RPBE on r2SCAN geometries predicts that one impact of a neutral 15 eV Ar atom on clean Ge(100) surface with the p(2×2) buckled-dimer reconstruction (0° incidence, aimed 0.1 Å from the midpoint of the widest opening between the uppermost atoms, line of flight 1.88 Å from a Ge atom lying 1.6 Å beneath the top and 0.26 Å from another Ge atom lying 3.0 Å beneath the top, T_slab = 0 K, at the force maximum on the projectile) (remark: not checked against measurements; one trajectory, not a mean) has a PE vs. resting slab + distant projectile of 11.36 eV.